Calculations on C at the Σ7 (321)[-111] symmetric tilt grain boundary in fcc Rh (interstitial, 1.23 solute atoms per nm²) with DFT (r2SCAN) yield a minimum C-Rh distance of 1.95 angstrom, a Bader charge qB of the C impurity of -0.52 e and an expansion normal to the boundary relative to the clean boundary of 0.09 angstrom.